First-principles data

wurtzite gallium(III) nitride in P6₃mc, pair made of an iron substitutional on gallium and a germanium substitutional on gallium, charge 0, spin 2, about C1 symmetry, nucleus: Ga with 4 N at 1.94 to 1.95 Å, 3.22 Å from the atom with the most spin | HSE06 (remark: the sign means little, as η is near 1) | ⁶⁹Ga quadrupolar coupling constant CQ -5.28 MHz | electric field gradient asymmetry parameter 0.98